{"formula": "orthorhombic ZnSiN2", "sg": "Pna2_1", "xc": "GGA-PBEsol", "electron effective mass [m_e]": 0.33}
{"formula": "monoclinic ordered GaP0.625As0.375", "sg": "Pm", "xc": "GGA-PBEsol", "electron effective mass [m_e]": 0.15}